Relaxed structures from a DFT study of Al on Zr's site next to Cl on O's site in ZrO2 (P21/c)

They can include metastable forms and reference structures, such as a clean host or a free molecule. Learned potentials proposed many of the starting structures, and made any amorphous part.

A periodic cell (AlClO95Zr47), relaxed in HSE06:
144
Lattice="-4.2653 -10.3944 -5.2491 4.2653 -10.3944 5.2491 -11.1837 5.1972 5.2491" pbc="T T T"
Zr -3.371 -10.22 -3.779
O -4.929 -9.091 -2.809
O -4.485 -6.553 -2.519
O -4.505 -11.747 -2.395
O -7.746 -9.484 -1.868
O -2.61 -9.508 -1.852
O -2.579 -14.681 -1.844
O -2.666 -4.306 -1.831
Zr -6.055 -10.615 -1.502
Zr -6.083 -5.484 -1.537
Zr -3.789 -13.232 -1.052
Zr -8.964 -8.025 -1.102
Zr -3.795 -8.033 -1.123
O -2.106 -17.263 -0.776
O -7.259 -12.072 -0.764
O -2.095 -12.093 -0.77
O -12.424 -6.861 -0.776
O -7.262 -6.925 -0.776
O -2.104 -6.893 -0.796
O -5.373 -14.342 -0.103
O -0.212 -14.338 -0.114
O -10.523 -9.115 -0.131
O -5.368 -9.128 -0.134
O -0.232 -9.114 -0.14
O -5.451 -3.978 -0.12
O -0.259 -3.957 -0.086
O -10.537 -3.932 -0.122
O -10.07 -6.464 0.115
O -4.919 -6.471 0.118
O -4.928 -11.665 0.169
O -3.061 -3.485 0.723
O -3.03 -13.912 0.807
O -8.186 -8.706 0.788
O -3.039 -8.698 0.778
O -13.372 -3.494 0.775
O -8.218 -3.478 0.797
Zr -1.343 -18.001 1.066
Zr -6.496 -12.77 1.117
Zr -1.333 -12.761 1.091
Zr -11.646 -7.581 1.092
Zr -6.486 -7.574 1.109
Zr -1.338 -7.576 1.093
Zr -11.655 -2.367 1.091
Zr -6.527 -2.36 1.118
Zr -1.277 -2.439 1.259
Zr -4.258 -15.39 1.531
Zr 0.899 -15.376 1.518
Zr -9.394 -10.172 1.536
Zr -4.248 -10.172 1.529
Zr 0.921 -10.123 1.471
Zr -9.408 -4.98 1.521
Zr -4.234 -4.973 1.523
Zr 0.929 -4.987 1.514
Zr -4.233 0.195 1.517
O -2.568 -16.563 1.843
O -2.545 -11.291 1.832
O -12.815 -6.09 1.848
O -7.686 -6.083 1.821
O -2.537 -6.094 1.836
O -7.714 -0.864 1.815
O -7.697 -11.296 1.859
O -2.552 -0.955 1.866
O -5.815 -14.26 2.505
O -0.732 -14.297 2.499
O -5.818 -9.056 2.509
O -0.649 -9.08 2.495
O -10.959 -9.047 2.505
O -5.805 -3.852 2.487
O -10.972 -3.842 2.495
O -5.81 1.332 2.484
O -0.643 -3.9 2.553
O -5.368 -16.933 2.745
O -0.222 -11.765 2.733
O -10.503 -11.702 2.738
O -10.496 -6.52 2.748
O -0.211 -6.546 2.741
O -10.541 -1.286 2.743
O -5.383 -1.319 2.734
O -5.365 -11.726 2.769
O -5.36 -6.521 2.754
O 1.788 -9.349 3.271
O -8.603 -14.654 3.368
O -3.506 -14.728 3.42
O -8.64 -9.497 3.437
O -3.485 -9.493 3.412
O -8.638 -4.29 3.397
O -3.455 -4.268 3.382
O -8.658 0.958 3.396
Zr -6.934 -15.812 3.722
Zr -12.065 -10.612 3.722
Zr -6.931 -10.611 3.746
Zr -1.788 -10.615 3.714
Zr -12.084 -5.411 3.713
Zr -6.937 -5.404 3.717
Zr -1.775 -5.441 3.736
Zr -12.104 -0.195 3.739
Zr -6.96 -0.166 3.697
Zr 0.259 -13.321 4.126
Zr -9.835 -13.229 4.13
Zr 0.498 -8.042 4.118
Zr -9.85 -2.791 4.115
Zr -4.688 -2.807 4.131
Zr -4.697 -13.216 4.151
Zr -9.827 -7.999 4.153
Zr -4.706 -8.016 4.159
Zr -9.912 2.477 4.181
Cl 2.306 -11.901 4.268
O -2.976 -12.114 4.447
O -8.112 -6.909 4.44
O -8.142 -1.659 4.414
O -8.137 -12.087 4.474
O -2.996 -6.893 4.459
O -11.369 -14.495 4.928
O -1.093 -9.151 5.112
O -6.247 -3.921 5.086
O -6.274 -9.117 5.15
O -5.804 -1.238 5.35
O -10.954 -11.694 5.365
O -5.81 -11.652 5.382
O -0.661 -11.696 5.36
O -5.795 -6.464 5.393
O -0.654 -6.477 5.369
O -10.945 -6.447 5.362
O -10.959 -1.264 5.362
O -10.827 3.711 5.651
O 1.253 -8.758 5.977
O -3.924 -8.694 6.02
O -3.92 -3.5 6.007
O -9.091 -3.43 5.962
O -9.038 1.647 6.009
O -9.11 -8.617 6.091
Zr -2.218 -7.587 6.336
Zr -7.372 -2.326 6.284
Zr -7.399 -7.495 6.389
Zr -5.163 -10.128 6.792
Zr -5.109 -4.981 6.757
O -8.461 -5.863 6.952
O -8.583 -11.26 7.075
O -3.426 -6.111 7.084
O -8.571 -0.901 7.087
O -6.68 -3.776 7.658
O -6.73 -8.966 7.782
O -6.31 -6.346 8.089
Al -7.732 -4.969 8.525

A periodic cell (AlClO95Zr47, charge -1, net moment 1 μB), relaxed in HSE06:
144
Lattice="-4.2653 -10.3944 -5.2491 4.2653 -10.3944 5.2491 -11.1837 5.1972 5.2491" pbc="T T T"
Zr -3.378 -10.221 -3.78
O -4.936 -9.091 -2.808
O -4.457 -6.559 -2.528
O -4.51 -11.748 -2.401
O -7.748 -9.491 -1.864
O -2.617 -9.518 -1.853
O -2.626 -4.342 -1.871
O -2.584 -14.683 -1.843
Zr -6.056 -10.616 -1.506
Zr -6.017 -5.435 -1.52
Zr -3.791 -13.232 -1.052
Zr -8.94 -8.012 -1.101
Zr -3.796 -8.032 -1.123
O -2.105 -17.267 -0.78
O -7.257 -12.079 -0.772
O -2.096 -12.094 -0.774
O -12.425 -6.864 -0.779
O -7.24 -6.924 -0.774
O -2.092 -6.915 -0.803
O -5.375 -14.34 -0.104
O -0.205 -14.34 -0.126
O -10.517 -9.11 -0.134
O -5.37 -9.137 -0.136
O -0.235 -9.125 -0.136
O -0.258 -3.966 -0.085
O -10.548 -3.936 -0.126
O -5.6 -3.944 -0.022
O -10.068 -6.46 0.114
O -4.9 -6.498 0.132
O -4.929 -11.668 0.165
O -3.075 -3.5 0.739
O -3.034 -13.908 0.803
O -8.189 -8.699 0.794
O -3.037 -8.705 0.778
O -13.377 -3.495 0.776
O -8.263 -3.44 0.828
Zr -1.351 -17.988 1.079
Zr -6.493 -12.774 1.116
Zr -1.326 -12.758 1.1
Zr -11.645 -7.581 1.086
Zr -6.489 -7.562 1.103
Zr -1.343 -7.575 1.094
Zr -11.647 -2.374 1.084
Zr -6.517 -2.36 1.126
Zr -1.288 -2.439 1.247
Zr -4.242 -15.387 1.544
Zr 0.91 -15.379 1.517
Zr -9.396 -10.173 1.53
Zr -4.252 -10.172 1.53
Zr 0.91 -10.137 1.48
Zr -9.409 -4.973 1.524
Zr -4.256 -4.977 1.519
Zr 0.923 -4.988 1.512
Zr -4.244 0.196 1.51
O -2.559 -16.556 1.848
O -7.695 -11.291 1.847
O -2.564 -11.299 1.836
O -12.817 -6.091 1.841
O -7.691 -6.071 1.826
O -2.542 -6.099 1.837
O -2.553 -0.951 1.848
O -7.72 -0.845 1.828
O -5.821 -14.263 2.503
O -0.753 -14.301 2.461
O -5.823 -9.057 2.507
O -0.651 -9.073 2.496
O -10.961 -9.049 2.497
O -5.815 -3.851 2.534
O -0.648 -3.897 2.55
O -10.979 -3.846 2.498
O -5.809 1.336 2.483
O -5.366 -16.931 2.746
O -0.239 -11.758 2.72
O -10.504 -11.704 2.736
O -10.501 -6.524 2.743
O -0.211 -6.541 2.744
O -10.533 -1.295 2.739
O -5.38 -1.319 2.742
O -5.371 -11.729 2.766
O -5.368 -6.522 2.758
O 1.776 -9.372 3.291
O -8.611 -14.661 3.373
O -3.503 -14.707 3.422
O -8.646 -9.506 3.435
O -3.487 -9.488 3.41
O -8.652 -4.301 3.418
O -3.459 -4.272 3.39
O -8.661 0.959 3.407
Zr -6.934 -15.812 3.72
Zr -12.065 -10.612 3.722
Zr -6.933 -10.613 3.742
Zr -1.784 -10.626 3.715
Zr -12.088 -5.414 3.711
Zr -6.94 -5.4 3.726
Zr -1.781 -5.438 3.735
Zr -12.113 -0.197 3.723
Zr -6.962 -0.163 3.698
Zr -9.843 -13.232 4.135
Zr -9.828 -8 4.148
Zr 0.495 -8.042 4.121
Zr -9.857 -2.791 4.124
Zr -4.693 -2.811 4.14
Zr 0.225 -13.387 4.163
Zr -4.691 -13.218 4.156
Cl 2.317 -11.981 4.213
Zr -4.707 -8.019 4.157
Zr -9.918 2.474 4.182
O -8.109 -6.918 4.433
O -8.142 -1.667 4.416
O -8.134 -12.102 4.456
O -2.99 -12.099 4.457
O -2.997 -6.892 4.46
O -11.371 -14.512 4.932
O -6.275 -9.115 5.144
O -1.1 -9.139 5.108
O -6.256 -3.922 5.11
O -10.956 -11.7 5.358
O -0.675 -11.67 5.366
O -5.819 -11.643 5.377
O -10.938 -6.452 5.355
O -5.797 -6.461 5.395
O -0.653 -6.473 5.372
O -10.956 -1.272 5.369
O -5.808 -1.239 5.353
O -10.833 3.708 5.648
O -3.928 -8.687 6.023
O 1.243 -8.748 5.985
O -3.925 -3.497 6.016
O -9.105 -3.422 5.981
O -9.041 1.65 6.012
O -9.106 -8.612 6.081
Zr -2.216 -7.585 6.335
Zr -7.38 -2.33 6.29
Zr -7.401 -7.496 6.387
Zr -5.162 -10.13 6.793
Zr -5.117 -4.982 6.766
O -8.456 -5.853 6.939
O -8.565 -11.267 7.043
O -3.428 -6.108 7.082
O -8.571 -0.894 7.085
O -6.692 -3.778 7.672
O -6.719 -8.964 7.775
O -6.307 -6.346 8.088
Al -7.742 -4.983 8.538

A periodic cell (AlClO95Zr47), relaxed in DD-r2SCAN (20.6% exact exchange):
144
Lattice="-4.2734 -10.3983 -5.2344 4.2734 -10.3983 5.2344 -11.1317 5.1992 5.2344" pbc="T T T"
Zr -3.38 -10.23 -3.765
O -4.935 -9.094 -2.791
O -4.472 -6.559 -2.519
O -4.493 -11.751 -2.397
O -2.596 -14.711 -1.818
O -7.749 -9.513 -1.841
O -2.628 -9.537 -1.825
O -2.686 -4.338 -1.804
Zr -6.04 -10.614 -1.498
Zr -6.07 -5.484 -1.532
Zr -8.945 -8.025 -1.098
Zr -3.79 -8.031 -1.118
Zr -3.785 -13.232 -1.049
O -2.085 -17.295 -0.795
O -7.221 -12.103 -0.784
O -2.075 -12.123 -0.788
O -7.225 -6.955 -0.792
O -12.374 -6.889 -0.794
O -2.083 -6.922 -0.815
O -5.365 -14.351 -0.097
O -0.219 -14.345 -0.106
O -10.5 -9.122 -0.124
O -5.361 -9.135 -0.124
O -0.239 -9.123 -0.132
O -5.444 -3.983 -0.11
O -0.263 -3.964 -0.078
O -10.514 -3.937 -0.114
O -10.032 -6.466 0.11
O -4.896 -6.474 0.112
O -4.905 -11.669 0.162
O -3.063 -3.469 0.738
O -3.035 -13.896 0.825
O -8.177 -8.684 0.81
O -3.044 -8.679 0.798
O -13.351 -3.473 0.795
O -8.21 -3.455 0.82
Zr -1.329 -18.018 1.06
Zr -6.471 -12.782 1.115
Zr -1.322 -12.772 1.088
Zr -11.607 -7.59 1.09
Zr -6.462 -7.583 1.108
Zr -1.328 -7.587 1.091
Zr -11.617 -2.376 1.089
Zr -6.503 -2.368 1.118
Zr -1.272 -2.443 1.251
Zr -4.239 -15.403 1.527
Zr 0.901 -15.389 1.514
Zr -9.362 -10.183 1.533
Zr -4.232 -10.182 1.527
Zr 0.926 -10.136 1.469
Zr -9.376 -4.989 1.518
Zr -4.218 -4.982 1.52
Zr 0.929 -4.996 1.511
Zr -4.217 0.189 1.514
O -2.537 -16.55 1.819
O -7.649 -11.275 1.833
O -2.514 -11.273 1.808
O -12.757 -6.071 1.823
O -7.639 -6.061 1.797
O -2.505 -6.075 1.811
O -2.52 -0.934 1.836
O -7.667 -0.841 1.789
O -5.794 -14.264 2.504
O -0.73 -14.3 2.5
O -5.8 -9.059 2.512
O -0.643 -9.082 2.496
O -10.924 -9.05 2.505
O -5.787 -3.854 2.49
O -10.939 -3.844 2.495
O -5.791 1.334 2.484
O -0.639 -3.897 2.552
O -5.334 -16.944 2.732
O -0.201 -11.77 2.72
O -10.454 -11.709 2.725
O -0.191 -6.551 2.728
O -10.449 -6.527 2.735
O -5.326 -6.527 2.741
O -10.493 -1.292 2.731
O -5.349 -1.324 2.722
O -5.331 -11.734 2.756
O 1.783 -9.387 3.285
O -3.499 -14.759 3.433
O -8.579 -14.682 3.379
O -3.48 -9.523 3.425
O -8.621 -4.321 3.414
O -3.449 -4.295 3.393
O -8.636 0.931 3.407
O -8.622 -9.528 3.452
Zr -6.897 -15.814 3.712
Zr -12.014 -10.611 3.712
Zr -6.896 -10.611 3.737
Zr -1.767 -10.615 3.704
Zr -12.035 -5.409 3.703
Zr -6.903 -5.403 3.711
Zr -1.754 -5.439 3.726
Zr -12.053 -0.192 3.73
Zr -6.923 -0.164 3.689
Zr 0.268 -13.322 4.117
Zr -9.793 -13.229 4.12
Zr -4.668 -13.217 4.141
Zr -9.784 -7.998 4.143
Zr -4.679 -8.015 4.15
Zr 0.511 -8.043 4.108
Zr -9.807 -2.789 4.106
Zr -4.66 -2.804 4.122
Cl 2.354 -11.968 4.201
Zr -9.866 2.479 4.169
O -8.077 -12.119 4.44
O -2.93 -12.147 4.415
O -8.053 -6.94 4.409
O -2.952 -6.922 4.426
O -8.081 -1.691 4.379
O -11.332 -14.501 4.925
O -1.078 -9.158 5.105
O -6.246 -9.122 5.145
O -6.218 -3.926 5.083
O -10.893 -11.695 5.344
O -0.629 -11.699 5.34
O -0.622 -6.48 5.348
O -10.885 -6.449 5.341
O -10.9 -1.264 5.341
O -5.758 -1.238 5.33
O -5.765 -11.656 5.361
O -5.75 -6.465 5.372
O -10.771 3.716 5.625
O -3.908 -8.673 6.026
O 1.256 -8.74 5.981
O -3.905 -3.476 6.013
O -9.064 -3.403 5.972
O -9.003 1.667 6.012
O -9.08 -8.594 6.1
Zr -2.185 -7.596 6.319
Zr -7.325 -2.335 6.269
Zr -7.353 -7.503 6.374
Zr -5.072 -4.988 6.742
Zr -5.124 -10.14 6.774
O -8.385 -5.835 6.904
O -8.512 -11.239 7.032
O -3.37 -6.089 7.043
O -8.501 -0.878 7.047
O -6.639 -3.774 7.651
O -6.687 -8.971 7.768
O -6.252 -6.348 8.062
Al -7.683 -4.967 8.509

A periodic cell (AlClO95Zr47, charge -1, net moment 1 μB), relaxed in DD-r2SCAN (20.6% exact exchange):
144
Lattice="-4.2734 -10.3983 -5.2344 4.2734 -10.3983 5.2344 -11.1317 5.1992 5.2344" pbc="T T T"
Zr -3.387 -10.232 -3.767
O -4.942 -9.094 -2.791
O -4.446 -6.565 -2.527
O -4.5 -11.753 -2.404
O -2.637 -4.37 -1.853
O -2.601 -14.713 -1.819
O -7.75 -9.519 -1.838
O -2.635 -9.546 -1.828
Zr -6.042 -10.616 -1.502
Zr -6.003 -5.433 -1.515
Zr -3.787 -13.232 -1.051
Zr -8.92 -8.011 -1.098
Zr -3.791 -8.03 -1.119
O -2.084 -17.299 -0.799
O -7.221 -12.11 -0.79
O -2.077 -12.122 -0.793
O -12.376 -6.892 -0.798
O -7.204 -6.95 -0.79
O -2.071 -6.943 -0.822
O -5.368 -14.349 -0.098
O -0.212 -14.347 -0.122
O -10.493 -9.117 -0.128
O -5.364 -9.142 -0.126
O -0.243 -9.134 -0.129
O -0.261 -3.973 -0.079
O -10.524 -3.942 -0.119
O -5.596 -3.956 -0.008
O -10.031 -6.461 0.107
O -4.877 -6.497 0.127
O -4.907 -11.671 0.157
O -3.039 -13.893 0.818
O -8.18 -8.677 0.814
O -3.042 -8.688 0.795
O -13.356 -3.475 0.794
O -3.076 -3.491 0.751
O -8.255 -3.419 0.85
Zr -1.338 -18.005 1.072
Zr -6.469 -12.786 1.113
Zr -1.316 -12.769 1.094
Zr -11.606 -7.59 1.083
Zr -6.464 -7.571 1.102
Zr -1.332 -7.585 1.091
Zr -11.61 -2.384 1.08
Zr -6.497 -2.368 1.128
Zr -1.284 -2.444 1.238
Zr -4.223 -15.4 1.539
Zr 0.914 -15.389 1.51
Zr -9.364 -10.183 1.525
Zr -4.236 -10.182 1.528
Zr 0.913 -10.151 1.478
Zr -9.376 -4.983 1.52
Zr -4.242 -4.986 1.521
Zr 0.922 -4.996 1.508
Zr -4.229 0.189 1.506
O -2.529 -16.545 1.823
O -7.648 -11.27 1.821
O -2.535 -11.283 1.811
O -12.76 -6.072 1.815
O -7.644 -6.05 1.803
O -2.512 -6.082 1.814
O -2.525 -0.934 1.821
O -7.674 -0.822 1.802
O -5.8 -14.267 2.502
O -0.75 -14.304 2.454
O -10.927 -9.052 2.495
O -5.805 -9.059 2.509
O -0.646 -9.075 2.496
O -5.798 -3.851 2.538
O -0.645 -3.894 2.546
O -10.947 -3.849 2.496
O -5.79 1.338 2.482
O -5.333 -16.941 2.732
O -0.222 -11.761 2.704
O -10.456 -11.712 2.722
O -10.455 -6.531 2.728
O -5.336 -6.528 2.747
O -0.192 -6.546 2.73
O -10.485 -1.302 2.725
O -5.347 -1.323 2.731
O -5.337 -11.737 2.752
O 1.772 -9.408 3.302
O -8.588 -14.689 3.384
O -3.495 -14.737 3.432
O -8.628 -9.537 3.448
O -3.481 -9.516 3.422
O -8.635 -4.332 3.433
O -3.454 -4.298 3.402
O -8.64 0.931 3.418
Zr -6.897 -15.814 3.709
Zr -12.015 -10.612 3.71
Zr -6.898 -10.613 3.733
Zr -1.763 -10.627 3.705
Zr -12.039 -5.411 3.699
Zr -6.907 -5.399 3.721
Zr -1.759 -5.437 3.725
Zr -12.061 -0.195 3.711
Zr -6.926 -0.161 3.69
Zr -9.801 -13.233 4.123
Zr -4.663 -13.219 4.144
Zr -9.786 -8 4.134
Zr -4.681 -8.018 4.148
Zr 0.507 -8.043 4.109
Zr -9.814 -2.79 4.113
Zr -4.666 -2.808 4.132
Zr 0.234 -13.391 4.153
Cl 2.357 -12.036 4.153
Zr -9.872 2.475 4.168
O -8.076 -12.134 4.422
O -2.949 -12.13 4.426
O -8.05 -6.949 4.402
O -2.955 -6.92 4.428
O -8.081 -1.698 4.381
O -11.335 -14.518 4.929
O -6.247 -9.12 5.138
O -1.085 -9.145 5.1
O -6.227 -3.928 5.107
O -10.897 -11.701 5.337
O -0.65 -11.673 5.348
O -10.879 -6.454 5.331
O -0.621 -6.476 5.35
O -10.897 -1.272 5.347
O -5.764 -1.239 5.334
O -5.775 -11.647 5.356
O -5.753 -6.464 5.375
O -10.779 3.713 5.621
O -3.911 -8.667 6.027
O 1.247 -8.733 5.987
O -3.91 -3.473 6.023
O -9.077 -3.398 5.988
O -9.005 1.669 6.014
O -9.076 -8.591 6.084
Zr -2.184 -7.593 6.318
Zr -7.334 -2.34 6.275
Zr -7.356 -7.505 6.372
Zr -5.123 -10.142 6.773
Zr -5.081 -4.989 6.75
O -8.383 -5.829 6.892
O -8.493 -11.247 6.998
O -3.373 -6.087 7.041
O -8.501 -0.872 7.044
O -6.652 -3.777 7.665
O -6.675 -8.969 7.759
O -6.252 -6.348 8.062
Al -7.693 -4.982 8.522

A periodic cell (AlClO95Zr47), relaxed in r2SCAN:
144
Lattice="-4.2817 -10.4501 -5.2588 4.2817 -10.4501 5.2588 -11.1779 5.2251 5.2588" pbc="T T T"
Zr -3.389 -10.277 -3.786
O -4.952 -9.138 -2.805
O -4.482 -6.592 -2.529
O -4.501 -11.809 -2.407
O -2.603 -14.788 -1.821
O -7.774 -9.563 -1.845
O -2.635 -9.587 -1.829
O -2.694 -4.362 -1.808
Zr -6.058 -10.672 -1.503
Zr -6.088 -5.515 -1.537
Zr -3.798 -13.303 -1.057
Zr -8.977 -8.069 -1.105
Zr -3.804 -8.076 -1.126
O -2.089 -17.385 -0.804
O -7.246 -12.167 -0.793
O -2.082 -12.186 -0.796
O -7.25 -6.992 -0.8
O -2.09 -6.958 -0.823
O -12.416 -6.927 -0.804
O -5.388 -14.423 -0.098
O -0.223 -14.418 -0.108
O -10.54 -9.168 -0.125
O -5.384 -9.18 -0.127
O -0.244 -9.168 -0.135
O -10.554 -3.957 -0.116
O -5.468 -4.003 -0.111
O -0.266 -3.984 -0.08
O -10.064 -6.497 0.112
O -4.911 -6.505 0.114
O -4.92 -11.726 0.163
O -3.075 -3.485 0.746
O -3.047 -13.962 0.833
O -8.208 -8.724 0.818
O -3.056 -8.72 0.806
O -13.399 -3.487 0.803
O -8.24 -3.47 0.828
Zr -1.334 -18.101 1.068
Zr -6.494 -12.84 1.122
Zr -1.328 -12.831 1.095
Zr -11.647 -7.623 1.097
Zr -6.484 -7.616 1.115
Zr -1.332 -7.619 1.098
Zr -11.658 -2.383 1.097
Zr -6.526 -2.375 1.125
Zr -1.275 -2.45 1.256
Zr -4.259 -15.474 1.532
Zr 0.901 -15.46 1.52
Zr -9.399 -10.229 1.538
Zr -4.251 -10.228 1.532
Zr 0.922 -10.182 1.472
Zr -9.413 -5.009 1.523
Zr -4.237 -5.002 1.525
Zr 0.929 -5.015 1.516
Zr -4.236 0.194 1.519
O -2.548 -16.629 1.823
O -7.678 -11.328 1.837
O -2.526 -11.327 1.812
O -12.803 -6.096 1.825
O -7.669 -6.089 1.801
O -2.516 -6.103 1.815
O -2.531 -0.935 1.84
O -7.696 -0.842 1.793
O -0.74 -14.371 2.509
O -5.821 -14.334 2.515
O -10.97 -9.094 2.516
O -5.827 -9.103 2.522
O -0.653 -9.126 2.505
O -10.984 -3.863 2.505
O -5.815 -3.872 2.501
O -5.817 1.341 2.494
O -0.648 -3.916 2.562
O -5.353 -17.029 2.746
O -10.49 -11.769 2.738
O -0.203 -11.829 2.733
O -10.486 -6.561 2.749
O -0.192 -6.584 2.742
O -10.531 -1.299 2.745
O -5.368 -1.332 2.736
O -5.35 -11.793 2.77
O -5.346 -6.56 2.756
O 1.783 -9.438 3.305
O -8.614 -14.758 3.4
O -3.497 -9.573 3.446
O -8.656 -4.346 3.435
O -3.467 -4.32 3.415
O -8.672 0.932 3.429
O -3.516 -14.835 3.453
O -8.656 -9.578 3.473
Zr -6.924 -15.897 3.731
Zr -12.058 -10.669 3.731
Zr -1.777 -10.673 3.723
Zr -1.763 -5.471 3.745
Zr -12.08 -5.44 3.722
Zr -6.93 -5.434 3.73
Zr -12.099 -0.198 3.749
Zr -6.951 -0.169 3.708
Zr -6.923 -10.668 3.757
Zr 0.261 -13.392 4.135
Zr -9.834 -13.3 4.138
Zr 0.506 -8.089 4.125
Zr -9.849 -2.807 4.123
Zr -4.684 -2.823 4.139
Zr -4.692 -13.287 4.158
Cl 2.357 -12.034 4.218
Zr -4.703 -8.059 4.167
Zr -9.826 -8.043 4.16
Zr -9.908 2.489 4.185
O -2.947 -12.21 4.432
O -8.088 -6.977 4.426
O -2.967 -6.96 4.442
O -8.115 -1.703 4.394
O -8.111 -12.182 4.457
O -11.378 -14.581 4.946
O -1.092 -9.204 5.127
O -6.249 -3.947 5.106
O -6.278 -9.169 5.168
O -10.935 -11.753 5.37
O -0.635 -11.756 5.365
O -5.788 -11.713 5.388
O -10.928 -6.48 5.367
O -5.774 -6.498 5.4
O -0.627 -6.511 5.375
O -10.942 -1.27 5.367
O -5.783 -1.243 5.356
O -10.812 3.735 5.651
O 1.254 -8.782 6.013
O -3.927 -3.489 6.047
O -9.104 -3.417 6.004
O -9.042 1.679 6.046
O -3.929 -8.713 6.059
O -9.12 -8.635 6.132
Zr -7.357 -2.341 6.3
Zr -2.198 -7.629 6.35
Zr -7.386 -7.536 6.406
Zr -5.153 -10.186 6.804
Zr -5.099 -5.009 6.771
O -8.427 -5.864 6.935
O -8.55 -11.291 7.06
O -3.391 -6.116 7.07
O -8.539 -0.879 7.075
O -6.677 -3.794 7.686
O -6.723 -9.013 7.802
O -6.286 -6.377 8.103
Al -7.721 -4.997 8.55

A periodic cell (AlClO95Zr47), relaxed in HSEsol:
144
Lattice="-4.2413 -10.3586 -5.1965 4.2413 -10.3586 5.1965 -11.0873 5.1793 5.1965" pbc="T T T"
Zr -3.36 -10.187 -3.734
O -4.909 -9.055 -2.758
O -4.442 -6.535 -2.51
O -4.46 -11.705 -2.389
O -2.588 -14.67 -1.791
O -7.714 -9.493 -1.813
O -2.619 -9.514 -1.799
O -2.678 -4.337 -1.777
Zr -6.002 -10.575 -1.49
Zr -6.033 -5.465 -1.524
Zr -8.902 -7.996 -1.088
Zr -3.774 -8.003 -1.109
Zr -3.769 -13.183 -1.041
O -2.062 -17.247 -0.807
O -7.174 -12.074 -0.796
O -2.057 -12.09 -0.797
O -12.301 -6.881 -0.804
O -7.18 -6.942 -0.8
O -2.065 -6.909 -0.821
O -5.343 -14.297 -0.089
O -0.221 -14.289 -0.099
O -10.45 -9.09 -0.114
O -5.338 -9.101 -0.114
O -0.24 -9.09 -0.123
O -5.421 -3.969 -0.099
O -0.262 -3.951 -0.069
O -10.464 -3.923 -0.106
O -9.979 -6.439 0.102
O -4.869 -6.447 0.103
O -4.878 -11.622 0.151
O -3.055 -3.441 0.743
O -3.03 -13.828 0.831
O -8.146 -8.634 0.817
O -3.038 -8.632 0.805
O -13.294 -3.443 0.804
O -8.178 -3.428 0.827
Zr -1.318 -17.947 1.049
Zr -6.437 -12.729 1.105
Zr -1.316 -12.721 1.077
Zr -11.548 -7.557 1.081
Zr -6.429 -7.55 1.098
Zr -1.32 -7.555 1.081
Zr -11.558 -2.365 1.081
Zr -6.469 -2.357 1.109
Zr -1.265 -2.428 1.235
Zr -4.224 -15.341 1.517
Zr 0.89 -15.326 1.505
Zr -9.323 -10.14 1.522
Zr -4.218 -10.14 1.518
Zr 0.912 -10.098 1.461
Zr -9.336 -4.967 1.51
Zr -4.205 -4.96 1.51
Zr 0.916 -4.973 1.503
Zr -4.203 0.192 1.504
O -2.52 -16.471 1.791
O -7.606 -11.215 1.805
O -2.498 -11.216 1.783
O -12.69 -6.03 1.793
O -7.598 -6.024 1.774
O -2.489 -6.037 1.785
O -2.501 -0.912 1.801
O -7.624 -0.824 1.764
O -5.773 -14.207 2.494
O -0.737 -14.244 2.486
O -10.878 -9.013 2.495
O -5.779 -9.022 2.501
O -0.65 -9.044 2.485
O -0.645 -3.878 2.541
O -10.893 -3.83 2.484
O -5.767 -3.838 2.481
O -5.77 1.33 2.475
O -5.31 -16.88 2.704
O -10.404 -11.666 2.696
O -5.307 -11.69 2.728
O -0.201 -11.724 2.694
O -10.402 -6.505 2.707
O -5.303 -6.503 2.713
O -0.193 -6.526 2.701
O -10.444 -1.293 2.704
O -5.323 -1.321 2.694
O 1.75 -9.381 3.285
O -3.495 -14.715 3.42
O -8.552 -14.641 3.37
O -8.593 -9.506 3.439
O -3.477 -9.501 3.414
O -8.594 -4.321 3.406
O -3.447 -4.294 3.382
O -8.608 0.908 3.399
Zr -6.867 -15.756 3.683
Zr -11.958 -10.572 3.682
Zr -6.865 -10.571 3.708
Zr -1.763 -10.577 3.676
Zr -11.979 -5.39 3.674
Zr -6.873 -5.386 3.685
Zr -1.75 -5.42 3.697
Zr -11.998 -0.195 3.7
Zr -6.892 -0.169 3.662
Zr 0.253 -13.27 4.09
Zr -9.754 -13.178 4.092
Zr -4.657 -13.169 4.112
Cl 2.359 -11.974 4.13
Zr -9.748 -7.971 4.114
Zr -4.668 -7.986 4.122
Zr 0.494 -8.014 4.082
Zr -9.77 -2.782 4.08
Zr -4.649 -2.796 4.095
Zr -9.826 2.463 4.14
O -8.041 -1.704 4.333
O -8.038 -12.087 4.395
O -2.916 -12.116 4.371
O -8.015 -6.929 4.366
O -2.938 -6.911 4.381
O -11.292 -14.441 4.907
O -6.229 -9.087 5.115
O -1.087 -9.123 5.077
O -6.2 -3.912 5.057
O -0.632 -11.651 5.293
O -10.846 -11.643 5.296
O -5.743 -11.609 5.316
O -0.626 -6.453 5.302
O -10.841 -6.423 5.295
O -5.73 -6.438 5.324
O -10.855 -1.257 5.294
O -5.738 -1.231 5.282
O -10.731 3.712 5.57
O -9.041 -3.373 5.95
O 1.229 -8.688 5.954
O -3.909 -8.624 5.997
O -3.907 -3.444 5.985
O -8.979 1.678 5.984
O -9.054 -8.549 6.067
Zr -7.298 -2.323 6.224
Zr -2.184 -7.563 6.272
Zr -7.325 -7.473 6.327
Zr -5.115 -10.1 6.726
Zr -5.066 -4.965 6.695
O -8.353 -5.801 6.836
O -8.476 -11.181 6.969
O -3.359 -6.047 6.977
O -8.463 -0.855 6.981
O -6.623 -3.755 7.606
O -6.672 -8.94 7.718
O -6.233 -6.329 7.993
Al -7.665 -4.955 8.455
